DFT results

transition-state theory on HSE06-D3(BJ)//r2SCAN+rVV10 run on amorphous SiO2 surface with OSiMe3 and OH coverages of 2.1 and 2.1 nm⁻², respectively, etch step (*O)3Si(OSi(CH3)3) + HF(g) + HF(g) → (*O)2SiF(OSi(CH3)3) + *OH + HF(g) (HF breaking the Si-O back bond, with a second HF as the proton's relay), reaction site: Si, initial bonds to O: 1.60, 1.60, 1.66 and 1.66 Å, bond broken: 1.66 Å, cell area: 1.45 nm² (remark: r2SCAN+rVV10 missed its lab check on barriers; one patch of a glass that a learned potential made; one site of one small amorphous model; the reference surface relaxed to a lower form) finished: log10 of the rate constant of crossing the barrier in s⁻¹ (from the adsorbed state, 25 °C) = -4.3, log10 of the rate constant of crossing the barrier in s⁻¹ (from the adsorbed state, 250 °C) = 2.2, log10 of the rate constant of crossing the barrier in s⁻¹ (from the adsorbed state, 600 °C) = 5.7
transition-state theory on HSE06-D3(BJ)//r2SCAN+rVV10 with a ωB97M-V cluster correction run on Ge(100)-(2×1), with one SH and one H on each dimer, and every SH on the same side of the row, reaction S-H* + WF6 → S-WF5* + HF (first ligand exchange), 1.28 nm² cell (remark: r2SCAN+rVV10 missed its lab check on barriers) finished: log10 of the rate constant of crossing the barrier in s⁻¹ (from the adsorbed state, 300 °C) = 1.3, log10 of the rate constant of crossing the barrier in s⁻¹ (from the adsorbed state, 400 °C) = 2.6
transition-state theory on r2SCAN+rVV10 run on β-Si3N4(0001) terminated with 6.0 NH2 and 6.0 NH groups per nm², reaction N-H* + SiMe2Cl2 → N-SiMe2Cl* + HCl (first ligand exchange), simulation cell of area 1.50 nm² (remark: this method missed its lab check on barriers) finished: log10 of the rate constant of crossing the barrier in s⁻¹ (from the adsorbed state, 300 °C) = 5.4, log10 of the rate constant of crossing the barrier in s⁻¹ (from the adsorbed state, 400 °C) = 6.3